Computed values

Q: What does DD-r2SCANH give for In₃Ga₂P₄As [Imm2]?
A: The calculated lowest direct bandgap is 1.433 eV.

Q: What does r2SCAN+D4+SOC give for HgAt2 [P42/nmc]?
A: The ΔHf is -0.20 eV atom⁻¹.